Br₂CdCl₂Zn (Cm, #8) (biaxially strained by +1% in the (100) plane) was studied in r²SCAN+D3(BJ), where its electron effective mass equals 0.33 m_0.

Within r2SCAN meta-GGA, O₄SiSn (Cc, #9) is found to have an electron effective mass of 0.74 m_0.

Within GGA-PBEsol, BiGa₂N₃ (Cm, #8) is found to have an electron effective mass of 0.45 m_0.

Within r2SCAN meta-GGA, N₃PZr (Amm2, #38) is found to have an electron effective mass of 0.59 m_0.

Within MS2, CGe₂OS (Cc, #9) (biaxially strained by +0.75% in the (001) plane) is found to have an electron effective mass of 0.35 m_0.

Ge₅HfN₈ (Pm, #6) was studied in r2SCAN meta-GGA, where its electron effective mass equals 0.25 m_0.

Within GGA-PBEsol, GeSiO4 (C2) is found to have an electron effective mass of 0.63 m_0.

YLuTa2O8 (P2) was studied in r2SCAN meta-GGA, where its electron effective mass equals 1.87 m_0.

Within GGA-PBE, Ga₄N₅Y (R-3m, #166) is found to have an electron effective mass of 0.23 m_0.

Al₂As₃In₂P (R3m, #160) (using the In₂Ga₂PAs₃ cell parameters) was studied in DFT-LDA, where its electron effective mass equals 0.06 m_0.

Within GGA-PBEsol, Ge₂O₈SiSn (C2/m, #12) (biaxially strained by +1% in the (001) plane) is found to have an electron effective mass of 0.25 m_0.

C₂SiZr (P3m1, #156) was studied in rev-vdW-DF2 (remark: doubtful: the gap is so narrow that the bands may be inverted), where its electron effective mass equals 0.57 m_0.